CuCdGaS3 (copper cadmium gallium sulfide) in Cm, no. 8 was studied in HSE06, where its calculated energy gap equals 1.41 eV.

K8Bi3Ta5O24 (potassium bismuth tantalum oxide) in Pm-3m, no. 221 was studied in HSE06, where its calculated energy gap equals 2.24 eV.

WMoI4 (tungsten molybdenum iodide) in Cmc2_1, no. 36 was studied in r2SCAN, where its calculated energy gap equals 2.00 eV.

Y2Ir3Al in R-3m was studied in r2SCAN, where its calculated energy gap equals 0.00 eV.

NaI in P63/mmc was studied in HSE06, where its calculated energy gap equals 4.60 eV. In experiments on NaI (rock salt, Fm-3m), the band gap is 5.9 eV (mostly low-temperature values).

Within r2SCAN+rVV10, CeMo2O8 (cerium molybdenum oxide) in P-3m1, no. 164 is found to have a calculated energy gap of 2.22 eV.

Within HSE06, TlPb2InSe4 (thallium lead indium selenide) in C2/m, no. 12 is found to have a calculated energy gap of 0.61 eV.

Ba4Ca2LaAgHf8O24 in Pm was studied in r2SCAN, where its calculated energy gap equals 4.17 eV.

DyS2 (dysprosium sulfide) in P2_1/c, no. 14 was studied in r2SCAN+rVV10 (remark: 4f levels left out), where its calculated energy gap equals 0.55 eV.

Within r2SCANh, BeMgO8Ti2V2 in C222_1, no. 20 is found to have a calculated energy gap of 2.01 eV.

Within HSE06 with spin-orbit coupling, CuTeBr in P4122 is found to have a calculated energy gap of 1.47 eV. Experiment gives CuTeBr (I41/amd) an optical gap of 1.4 eV (single crystal, 298 K, spectral reflectance).

Within HSE06, B9CaCrNa2P15Re2 in Cm, no. 8 is found to have a calculated energy gap of 0.91 eV.